DFT results

| Crystal | Space group | Theory | ion-clamped dielectric constant | Ionic permittivity | Optical refractive index | Double refraction | R (below E_g) | Electronic polarizability α_e [Å³ per formula unit] |
|---|---|---|---|---|---|---|---|---|
| potassium thallium oxide (KTlO) | C2/m, #12 | DFT-r2SCAN | 4.62 | 4.94 | 2.15 | 0.256 | 0.133 | 9.18 |